First-principles data

With r2SCAN meta-GGA, we obtain for Ac$_4$Rh$_3$ (I$\bar{4}$3d, cubic) a net magnetic moment μ of 0.00 μB/atom.
With G0W0@r2SCAN (with r2SCAN's spin-orbit coupling added), we obtain for IrTe6I3 (R-3c) a theoretical lowest direct energy gap at the G0W0 level including spin–orbit interaction of 1.19 eV and a theoretical energy of the minimum direct gap above E$_g$ in G₀W₀ with SO coupling of 0.00 eV.
With GGA-PBEsol, we obtain for AsBNb$_2$ (P6$_3$/mmc, hexagonal) a square-wire resistivity ρ (w = 8 nm, T = 300 K) of 26.8 μΩ-cm.
With isotropic Eliashberg theory in PBEsol, we obtain for IrTi$_2$ (I4/mmm, tetragonal) a superconducting critical temperature T$_c$ from the isotropic Eliashberg equations of 0.0 K.
With HSE06 hybrid DFT, we obtain for F$_{15}$OSn$_6$Ta (Cc, monoclinic) a theoretical min. direct gap of 4.55 eV.
Calculations on Ge$_2$Rh$_4$Sc (P4$_2$/mnm, tetragonal) with r2SCAN meta-GGA yield an ω$_{max}$(Γ) without LO-TO splitting of 298 cm-1, a wavenumber of the softest optical phonon of 62 cm-1 and a frequency ω for in-phase motion of scandium and its periodic copies of 124 cm-1.
With r2SCAN's bands with HSE06's correction to the gap (with spin-orbit coupling), we obtain for Cs2PtI6 (Fm-3m) (temperature: 300, doping: 20) a theoretical CBM − VBM energy difference with spin-orbit interaction (negative for overlap) of 1.06 eV.
With r2SCAN meta-GGA, we obtain for AgTe3 (Im-3m) a D$_{calc}$ of 7.13 g/cm^3, a ΔE vs. competing phases of 28 meV atom⁻¹, an E$_{coh}$ per atom of 2.43 eV atom⁻¹ and a N(E$_F$) of 0.63 per eV per atom.
Calculations on Au$_3$NaTe$_2$ (R$\bar{3}$m, rhombohedral) with r2SCAN, of the electrons alone yield an optical refractive index of 2.536.
Calculations on CsP$_2$Pt$_3$Ru (P4/nmm, tetragonal) with PBEsol, from the Fermi surface yield an average plasma frequency of 3.12 eV.
With r2SCAN meta-GGA, we obtain for MgHgCd (Amm2) a ΔH$_f$ of -0.12 eV atom⁻¹.
Calculations on Br$_5$SbZn$_4$ (Pmm2, orthorhombic) with r2SCAN+rVV10 yield a net magnetic moment μ of 0.00 μB/atom.
Calculations on HfTiN2 (R-3m) with linear response in PBEsol yield an electron-phonon interaction constant λ of 0.69.
With r2SCAN meta-GGA, we obtain for CHf$_3$Te (Cmcm, orthorhombic) a solar absorptance α$_s$ (flat surface) of 46 %, a plasmonic quality factor −ε$_1$/ε$_2$ at 633 nm of 0.00, a R(633 nm) of 51 % and a daylight transmission through a film of thickness 10 nm of 29 %.
Calculations on As$_3$CuInSbSi$_2$ (P1, triclinic) with r2SCAN meta-GGA yield a D$_{calc}$ of 5.09 g/cm^3, a ΔE vs. competing phases of 57 meV atom⁻¹ and an E$_{coh}$ per atom of 3.46 eV atom⁻¹.
Calculations on S$_6$Sn$_2$Zr (C2/m, monoclinic) with r2SCAN meta-GGA yield a static relative permittivity of 23.4.
Calculations on CdGeLi$_2$S$_4$ (Pmn2$_1$, orthorhombic) with r2SCAN meta-GGA yield a D$_{calc}$ of 3.18 g/cm^3, a ΔE vs. competing phases of -11 meV atom⁻¹ and an E$_{coh}$ per atom of 3.49 eV atom⁻¹.
Calculations on ThNbN3 (R3c) with r2SCAN, of the electrons alone, at long wavelengths yield an optical refractive index of 3.300 and a linear birefringence of 0.339.
Calculations on NbRhSb (F$\bar{4}$3m, cubic) with r2SCAN+rVV10 yield a ΔH$_f$ of -0.43 eV atom⁻¹.
Calculations on Ti4NbN5 (R-3m) with r2SCAN meta-GGA yield a volume per atom of 9.7 Å^3/atom.
Calculations on In$_5$Li$_2$ (P4/mmm, tetragonal) with r2SCAN meta-GGA yield a D$_{calc}$ of 6.06 g/cm^3, an E$_{coh}$ per atom of 2.35 eV atom⁻¹ and a N(E$_F$) of 0.328 per eV per atom.
Calculations on GaNaTe₂ (I4/mcm, #140) with r2SCAN+rVV10 yield a D$_{calc}$ of 5.10 g/cm^3, a ΔE vs. competing phases of -3 meV atom⁻¹ and an E$_{coh}$ per atom of 3.00 eV atom⁻¹.
Calculations on LiS$_4$ScZn$_2$ (P$\bar{3}$m1, trigonal) (temperature: 300) with Boltzmann equation in PET-MAD, on a structure that the potential relaxed and DFT didn't yield a ratio of coherences' conductivity κ$_C$ to total lattice thermal conductivity at 300 K (Boltzmann equation, machine-learned force field) of 10 %, a MLIP-BTE ratio of four-phonon to total scattering for heat-conducting modes at T = 300 K of 13 % and a phonon mean-free-path at a normalised accumulated thermal conductivity of 0.5 at 300 K (Peierls–Boltzmann equation, ML interatomic potential) of 8.0 nm.
Calculations on CdO$_9$Sr$_3$Zn$_5$ (Cc, monoclinic) with r2SCAN meta-GGA yield an ε$_{elec}$ from r2SCAN of 3.89.
With r2SCAN meta-GGA, we obtain for Tl4GeO4 (I-4) a ΔH$_f$ of -1.09 eV atom⁻¹.
Calculations on F$_2$OPb$_2$ (P4$_2$/nmc, tetragonal) with HSE06 hybrid DFT yield a theoretical band-gap energy of 3.84 eV.
Calculations on Na3SbO4 (P2/c) with r2SCAN meta-GGA yield a theoretical min. direct gap of 3.07 eV.
With HSE06 hybrid DFT, we obtain for Li$_2$O$_6$SbV (R3, rhombohedral) a theoretical min. direct gap of 3.51 eV.
Calculations on La$_4$NpS$_5$ (I4/m, tetragonal) with DFT-LDA yield a 1/α at 30.4 nm (TDDFT) of 32.2 nm, a 1/α at 58.4 nm (TDDFT) of 8.9 nm, a TDDFT reflectance at 30.4 nm of 1.15 %, a TDDFT reflectance at 58.4 nm of 6.5 % and an absorption length ratio L$_{abs}$(30.4 nm)/L$_{abs}$(58.4 nm) of 3.6.
Calculations on KBiTi2O6 (I4mm) with r2SCAN meta-GGA yield a ΔH$_f$ of -2.66 eV atom⁻¹.
Calculations on Bi$_2$RbSc$_3$Te$_2$ (R$\bar{3}$m, rhombohedral) with GGA-PBEsol yield a room-temperature resistivity of 56.5 μΩ-cm.
Calculations on Al$_3$C$_3$Sc (R3m, rhombohedral) with r2SCAN meta-GGA yield an electronic dielectric constant of 9.58, a wavenumber of the softest optical phonon of 176 cm-1, a maximum phonon frequency ω$_{max}$ at Γ (with NAC) of 829 cm-1, a highest principal index of refraction of 3.10 and a largest principal component of the Born dynamical charge on scandium of 3.70 e.